DFT results

## triclinic C6H22Br4N2Sn (P-1, No. 2)
mBEEF results
calculated VBM–CBM gap: 4.52 eV

## tetragonal Mn3RhTi4 (P4/mmm, No. 123)
PBEsol results
electronic density of states near the Fermi level (within about 0.2 eV): 0.827 states/eV per atom

## rhombohedral Al4CuGe2Lu (R-3m, No. 166)
HSE06 results
calculated VBM–CBM gap: 0.00 eV

## BrFPb, two-dimensional structure, lattice parameters set to PbFI values
HSE03 results
electron affinity: 3.99 eV

## tetragonal NbNi2Rh (P4/mmm, No. 123)
PBEsol results
bulk elastic modulus: 248 GPa

## Cd3MgS2Te2 (Pmm2)
r2SCAN results
d_max from Mg to its first coordination shell: 2.765 Å

## rhombohedral HfNbS6V (R3, No. 146)
optB88-vdW results
electronic density of states near the Fermi level (within about 0.2 eV): 0.522 states/eV per atom
spin polarization near the Fermi level: 53.04 %
maximum site-projected spin moment: 1.268 Bohr magnetons

## rhombohedral FRb (R3m, No. 160)
HISS results
calculated VBM–CBM gap: 8.45 eV
lab value: FRb (Fm-3m): band gap = 10.4 eV

## orthorhombic Al3As4B2Sb (Imm2, No. 44)
PET-OMat-S (machine-learned potential) results
remark: without LO-TO splitting
maximum zone-center phonon frequency (no LO-TO splitting): 567 cm-1

## orthorhombic Co2Ga5Sr (Immm, No. 71)
HSE12s results
electronic density of states near the Fermi level (within about 0.2 eV): 0.427 states/eV per atom

## tetragonal Au8W (I4/mmm, No. 139)
MACE-MPA-0 (machine-learned potential) results
remark: doubtful: it relaxed to a cell whose proportions differ from the given one's by over 8%
mean atomic volume: 17.8 A^3/atom

## tetragonal CoFe4Ni3 (P4/mmm, No. 123)
r2SCAN results
mean atomic volume: 11.2 A^3/atom

## trigonal BiCl6KMn (P312, No. 149)
PET-OMat-S (machine-learned potential) results
softest optical mode frequency at q = 0 (negative if unstable): 39.36 cm-1

## cubic Ir7Sn (Fm-3m, No. 225)
revTPSS results
mean atomic volume: 14.6 A^3/atom

## tetragonal AlMn2Sn (P4/mmm, No. 123)
PBEsol results
remark: without LO-TO splitting
maximum zone-center phonon frequency (no LO-TO splitting): 306 cm-1

## monoclinic Fe2GeMnSi (Pm, No. 6)
r2SCAN results
electronic density of states near the Fermi level (within about 0.4 eV): 0.592 states/eV per atom
spin polarization near the Fermi level: -30.36 %
maximum site-projected spin moment: 3.406 Bohr magnetons
total energy with respect to the P2/m-ordered phase: -0.424 meV/atom